First-principles data

[PET-OMAD-S (machine-learned potential)] Pd3MgIn2 (P-3m1): mean atomic volume = 16.6 Å³/atom
[PBEsol+D3(BJ)] RbK2OCl (P4/mbm, no. 127): mean atomic volume = 25.8 Å³/atom